compound	symmetry	functional	formation energy [eV/atom]
K3P	#194	LDA	-0.3
CoGe6Ni2	#71	MACE-MPA-0 (machine-learned potential)	-0.2